r2SCAN+U predicts that BaCu₃H₂O₁₀V₂ [P1̄, no. 2] has a calculated E_g (direct) of 2.18 eV. r2SCAN gives Ba₂CaCu₄O₈ (barium calcium copper oxide) [Cmmm, no. 65] a calculated energy gap of 0.00 eV. r2SCAN+rVV10 predicts that AgISe₃ [Pmna, no. 53] has a m*_h,∥c of 1.1 m₀, a m_h* (∥ b) of 1.2 m₀ and a hole mass along the a-axis of 5.4 m₀. r2SCAN gives the Dy-Co-Ga compound Dy₄Co₃Ga₁₆ [P4/mmm, no. 123] a distance between the nearest cobalt and gallium atoms of 2.37 Å, a d_NN(Ga–Ga) of 2.53 Å and a distance between the nearest dysprosium and gallium atoms of 2.97 Å. r2SCAN+rVV10 gives PdHfSe2 [P21/c] an average volume per atom of 23.2 Å³/atom. r2SCAN+rVV10 gives Br₂Cl₄Cs₂Th [C2/m, no. 12] an E_form of -2.40 eV atom⁻¹. r2SCAN+rVV10 gives C₁₄H₁₁CsO₄ [C2/c, no. 15] an average volume per atom of 11.0 Å³/atom. r2SCAN gives AgPu(SO4)2 [C2/m] a μ_Pu of 4.50 μ_B. r2SCAN+U predicts that FeTiO₃ (iron titanium oxide) [Cc, no. 9] has an energy offset ΔE to the next same-spin valence band of 1.13 eV. r2SCAN+rVV10 predicts that Pb₅Sn₃Br₁₆ (lead tin bromide) [Cm, no. 8] has an electron occupation of the 4p subshell per bromine atom of 5.4 and a normalized first moment of the occupied Br 4p projected density of states about the VBM of -2.15 eV. r2SCAN predicts that Ru7IrO16 [Immm] has a mean Ru Bader volume of 10.7 Å³, a mean Ir Bader volume of 11.8 Å³ and a mean O Bader volume of 10.3 Å³. r2SCAN gives YFePdSi₂ (yttrium iron palladium silicide) [I4̄m2, no. 119] a magnetic moment per atom of 0.00 μB per atom.